Calculated properties

Task: estimate the r2SCAN+rVV10 result for PbBiTe4 [P-3m1].
Answer: magnetic moment 0.00 μ_B/atom

Task: estimate the r2SCAN+rVV10 result for NaAsF6 [Pn-3].
Answer: lowest zone-centre optical mode frequency 30 cm-1 and frequency of the highest optical mode at the Γ point (LO–TO splitting included) 747 cm-1